We ran r2SCAN meta-GGA on Sr2NiAgAs4 (Amm2) and found that its unscreened plasma energy of free electrons is 4.45 eV, its least unscreened plasma energy over polarisations is 2.10 eV, its lowest plasmon is 13.63 eV, its plasmonic quality −ε1/ε2 at 633 nm is 0.07, its sunlight absorbed by an opaque piece is 47 % and its daylight through a 10 nm film is 46 %.
When ZnAg (I4$_{1}$/amd, no. 141) is calculated with r2SCAN meta-GGA, the unscreened plasma energy of free electrons is 8.43 eV, the least unscreened plasma energy over polarisations is 6.59 eV, the lowest plasmon is 8.96 eV, the plasmonic quality −ε1/ε2 at 633 nm is 1.5, the sunlight absorbed by an opaque piece is 20 % and the daylight through a 10 nm film is 28 %.
We ran r2SCAN meta-GGA on Pt$_{6}$UY (P4/mmm, no. 123) and found that its unscreened plasma energy of free electrons is 3.37 eV, its least unscreened plasma energy over polarisations is 3.26 eV, its lowest plasmon is 13.42 eV, its sunlight absorbed by an opaque piece is 48 %, its daylight through a 10 nm film is 12 % and its width of hyperbolic range is 0.00 eV.
We ran r2SCAN meta-GGA on Cu$_{3}$PdLa$_{2}$ (Pmm2, no. 25) and found that its unscreened plasma energy of free electrons is 4.44 eV, its least unscreened plasma energy over polarisations is 3.75 eV, its lowest plasmon is 11.26 eV, its plasmonic quality −ε1/ε2 at 633 nm is 0.48, its sunlight absorbed by an opaque piece is 39 % and its daylight through a 10 nm film is 37 %.
We ran r2SCAN meta-GGA on Co$_{2}$ScB$_{2}$ (I4/mmm, no. 139) and found that its unscreened plasma energy of free electrons is 5.14 eV, its least unscreened plasma energy over polarisations is 4.53 eV, its lowest plasmon is 8.30 eV, its sunlight absorbed by an opaque piece is 43 %, its daylight through a 10 nm film is 23 % and its width of hyperbolic range is 0.00 eV.
We ran r2SCAN meta-GGA on ZnLa$_{2}$Ca (P4/mmm, no. 123) and found that its unscreened plasma energy of free electrons is 2.94 eV, its lowest plasmon is 10.68 eV, its plasmonic quality −ε1/ε2 at 633 nm is 0.61, its sunlight absorbed by an opaque piece is 36 %, its daylight through a 10 nm film is 32 % and its width of hyperbolic range is 0.00 eV.
We ran r2SCAN meta-GGA on Al$_{3}$RhMg$_{3}$Ge$_{2}$ (P$\bar{6}$2m, no. 189) and found that its unscreened plasma energy of free electrons is 5.34 eV, its least unscreened plasma energy over polarisations is 5.09 eV, its lowest plasmon is 16.27 eV, its sunlight absorbed by an opaque piece is 44 %, its daylight through a 10 nm film is 21 % and its width of hyperbolic range is 0.00 eV.
When In$_{3}$AgZr$_{5}$ (P6$_{3}$/mcm, no. 193) is calculated with r2SCAN meta-GGA, the unscreened plasma energy of free electrons is 2.84 eV, the least unscreened plasma energy over polarisations is 2.10 eV, the lowest plasmon is 14.71 eV, the plasmonic quality −ε1/ε2 at 633 nm is 0.13, the sunlight absorbed by an opaque piece is 46 % and the daylight through a 10 nm film is 32 %.